Ta3WCo8 [No. 160], ferromagnetically ordered by SCAN+rVV10 (remark: doubtful: it includes the strain energy of another functional's geometry) → heat of formation -0.07 eV per atom
barium dititanate [No. 62], biaxially strained by -0.75% in the (100) plane by rigid-ion Morse (force field) → E_strain 0.900 meV atom⁻¹, ⟨σ∥⟩ (tension positive) -1.413 GPa